Computed values

With r2SCAN meta-GGA, we obtain for NbW6Mo5 (Immm) a stiffness coefficient c44 of 123 GPa, a stiffness coefficient c55 of 168 GPa and a stiffness coefficient c66 of 123 GPa.
With r2SCAN meta-GGA, we obtain for Ir2Mn (Cm) a stiffness coefficient c46 of 19.3 GPa.
With r2SCAN meta-GGA, we obtain for Pt6Ni2LaCaB2 (Cmmm) a stiffness coefficient c11 of 271 GPa, a stiffness coefficient c12 of 105 GPa, a stiffness coefficient c13 of 117 GPa, a stiffness coefficient c22 of 275 GPa, a stiffness coefficient c23 of 120 GPa and a stiffness coefficient c33 of 320 GPa.
Calculations on Sn2Sr3S7 (Pbam) with r2SCAN meta-GGA yield a stiffness coefficient c44 of 28.3 GPa, a stiffness coefficient c55 of 27.2 GPa and a stiffness coefficient c66 of 22.4 GPa.
Calculations on NiZrHfP (P2_1/m) with r2SCAN meta-GGA yield a stiffness coefficient c44 of 124 GPa, a stiffness coefficient c55 of 93.9 GPa, a stiffness coefficient c66 of 111 GPa, a stiffness coefficient c15 of -3.3 GPa, a stiffness coefficient c25 of 3.6 GPa and a stiffness coefficient c35 of -13.3 GPa.
Calculations on C12H19N5O2 (P-1) with r2SCAN+rVV10 yield a stiffness coefficient c11 of 29.0 GPa, a stiffness coefficient c12 of 12.8 GPa, a stiffness coefficient c13 of 12.6 GPa, a stiffness coefficient c22 of 32.7 GPa, a stiffness coefficient c23 of 13.6 GPa and a stiffness coefficient c33 of 20.9 GPa.
With r2SCAN meta-GGA, we obtain for V3Zr2Si4 (P2_1/c) a stiffness coefficient c11 of 318 GPa, a stiffness coefficient c12 of 120 GPa, a stiffness coefficient c13 of 85.3 GPa, a stiffness coefficient c22 of 322 GPa, a stiffness coefficient c23 of 82.0 GPa and a stiffness coefficient c33 of 372 GPa.
Calculations on Be2Ge2As3P (C2) with r2SCAN meta-GGA yield a stiffness coefficient c11 of 161 GPa, a stiffness coefficient c12 of 48.8 GPa, a stiffness coefficient c13 of 31.8 GPa, a stiffness coefficient c22 of 141 GPa, a stiffness coefficient c23 of 50.5 GPa and a stiffness coefficient c33 of 158 GPa.
With r2SCAN+rVV10, we obtain for GaScBa2Se5 (Cmc2_1) a stiffness coefficient c44 of 16.4 GPa, a stiffness coefficient c55 of 37.2 GPa and a stiffness coefficient c66 of 28.3 GPa.
With r2SCAN meta-GGA, we obtain for CaInAlS4 (Cmcm) a stiffness coefficient c44 of 7.7 GPa, a stiffness coefficient c55 of 10.9 GPa and a stiffness coefficient c66 of 14.5 GPa.
Calculations on Sr2Co3O8 (P-1) with r2SCAN+U yield a stiffness coefficient c11 of 244 GPa, a stiffness coefficient c12 of 100 GPa, a stiffness coefficient c13 of 96.5 GPa, a stiffness coefficient c22 of 222 GPa, a stiffness coefficient c23 of 80.4 GPa and a stiffness coefficient c33 of 217 GPa.
Calculations on Am3BiO3 (C2/m) with r2SCAN meta-GGA yield a stiffness coefficient c11 of 111 GPa, a stiffness coefficient c12 of 67.5 GPa, a stiffness coefficient c13 of 50.5 GPa, a stiffness coefficient c22 of 137 GPa, a stiffness coefficient c23 of 65.0 GPa and a stiffness coefficient c33 of 115 GPa.
With r2SCAN meta-GGA, we obtain for Ga3Y2Si2 (C2/m) a stiffness coefficient c44 of 74.0 GPa, a stiffness coefficient c55 of 55.0 GPa, a stiffness coefficient c66 of 58.0 GPa, a stiffness coefficient c15 of 5.3 GPa, a stiffness coefficient c25 of -3.2 GPa and a stiffness coefficient c35 of 7.9 GPa.
With r2SCAN+rVV10, we obtain for 1T-cobalt ditelluride a stiffness coefficient c11 of 132 GPa, a stiffness coefficient c12 of 52.4 GPa, a stiffness coefficient c13 of 30.6 GPa, a stiffness coefficient c33 of 53.9 GPa, a stiffness coefficient c44 of 16.6 GPa and a stiffness coefficient c14 of -8.4 GPa.
With r2SCAN meta-GGA, we obtain for BaTb2ZnO5 (Pnma) a stiffness coefficient c11 of 247 GPa, a stiffness coefficient c12 of 75.5 GPa, a stiffness coefficient c13 of 99.4 GPa, a stiffness coefficient c22 of 299 GPa, a stiffness coefficient c23 of 73.5 GPa and a stiffness coefficient c33 of 218 GPa.
With r2SCAN meta-GGA, we obtain for Re3S4Br (P2_1/c) a stiffness coefficient c11 of 117 GPa, a stiffness coefficient c12 of 9.2 GPa, a stiffness coefficient c13 of 5.2 GPa, a stiffness coefficient c22 of 32.9 GPa, a stiffness coefficient c23 of 13.4 GPa and a stiffness coefficient c33 of 19.7 GPa.